Simulation summary

r2SCANh run on In2SiO5 (space group Pnnm, no. 58) finished: net magnetic moment μ = 0.00 Bohr magnetons per atom
HSE06+D3 run on SbAsTe2S (space group P21/c, no. 14) finished: net magnetic moment μ = 0.00 Bohr magnetons per atom